{"formula": "aqueous protolytic equilibrium [VCl(H2O)5]²⁺ ⇄ [VCl(OH)(H2O)4]⁺ + H⁺", "xc": "ωB97M-V/SMD//B3LYP-D4 with 12 explicit outer waters", "remark": "this method missed its lab check; the method's mean absolute error on like measurements is 1.6 log units", "pKa at 25 °C": 0.6, "standard Gibbs energy of reaction at 25 °C [kJ/mol]": 3.6}
{"formula": "ionization equilibrium [ZnCl3(H2O)]⁻ ⇌ H⁺ + [ZnCl3(OH)]²⁻ in water", "xc": "DLPNO-CCSD(T)/CBS//B3LYP-D4 plus ωB97M-V/SMD solvation with no outer waters and a literature proton hydration energy", "remark": "the same calculation in ωB97M-V/SMD missed its lab check; the method's mean absolute error on like measurements is 4.4 log units", "pKa at 25 °C": 13.5}